Calculated properties

Q: What does r²SCAN+rVV10//rev-vdW-DF2 give for the reaction Ru(Me-amd)2(CO)2(g) + 4 NH3(g) → Ru(s) + 8 HCN(g) + 2 CO(g) + 11 H2(g) (Me-amd: N,N'-dimethylacetamidinate) (remark: this method missed its lab check, putting depositions too far uphill)?
A: The ΔE_el for the reaction is 19.90 eV, the ΔG_rxn (200 °C, each gas at 1 bar) is 6.60 eV, the ΔG_rxn (300 °C, each gas at 1 bar) is 4.43 eV and the ΔG_rxn (400 °C, each gas at 1 bar) is 2.25 eV.